DFT results

Within HISS, the (V_Ga–V_O) defect complex in InGaZnO4 (P2/m) (cation-ordered structure, O site coordinated by 2 Ga + 2 Zn, average distance 2.03 Å, total magnetic moment 1 μB for q = +2 and 2 μB for q = +1, metastable configuration for q = +1) (remark: one charge is never the lowest (negative U)) is found to have a generalised configuration coordinate offset ΔQ between the +2 and +1 charge states of 4.71 amu^½ Å and a peak atomic displacement for the +2/+1 charge-state pair of 0.37 Å.

Within r2SCAN+rVV10 on rescaled rev-vdW-DF2 geometries, the Cl_Si defect 3.0 Å beneath the Co/Si-terminated (100) surface of CoSi (remark: the same calculation in rev-vdW-DF2 missed its lab check on pure metals; the slab may have a lower magnetic state; reference state: run without spin, though it may be magnetic) is found to have a segregation energy ΔE_seg referenced to a like site 4.4 Å beneath the surface (negative values favour this site) of -0.39 eV.

Within B2GP-PLYP-D3(BJ)//ωB97X-D3(BJ), the gas-phase dissociative electron attachment e⁻ + FeH(CO) → FeH⁻ + CO (remark: not checked against measurements; spin-contaminated) is found to have a minimum energy thermochemically required for the reaction at 0 K of 1.08 eV.

GaN in the flat-layer P6_3/mmc-type hexagonal structure (planarity imposed), 20.8% of cation sites occupied by Sc (stress-free, Ga38Sc10N48 SQS supercell, one configuration) was studied in HSE06 on r2SCAN+rVV10 geometries (remark: not checked against measurements), where its highest occupied level relative to that of the wurtzite phase, aligned at the anions equals 0.80 eV and its conduction-band offset relative to the wurtzite phase, aligned at the anions equals -0.08 eV.

Within LDA, wurtzite GaN co-doped with Mg (8.33% of cation sites) and Nb (4.17% of cation sites) (zero stress, single Ga42Mg4Nb2N48 SQS, lowest-energy unconstrained switching path found, 48 f.u. reversed) (remark: not checked against measurements) is found to have a ferroelectric switching barrier of 110.9 meV per formula unit.

free-standing InSe monolayer with Be at the In site was studied in HSE06 (remark: such sites, shapes and spins missed their lab check), where its N_↑ − N_↓ (q = -1) equals 0.0 Bohr magnetons, its nearest-neighbor Be–Se distance in charge state -1 equals 2.28 Å and its Bader (QTAIM) charge of the Be atom, q = -1 equals 1.53 e.

Within PBE0-D3(BJ), the gas-phase reaction SeMeCl → SeMe + Cl is found to have a bond dissociation enthalpy, ΔH_298 of 261.4 kJ/mol and a reaction entropy at 298 K and 1 bar of 117 J/(mol K).

Within r2SCAN+rVV10, a Cl atom (bonded to Hf of the surface) of reacted MoO2Cl2 (split into ClMoO2 (on Hf and O) and Cl (on Hf)) on amorphous HfO2 with 6.7 F atoms/nm² (θ = 0.84 nm⁻²) (remark: one small patch, and a learned potential made the glass; the surface is metastable, as it has a lower form; other products may be lower) is found to have a Cl(adsorbate)-Hf(surface) bond distance of 2.46 Å and a vertical offset Δz from the highest non-H atom of the pre-adsorption surface of -1.2 Å.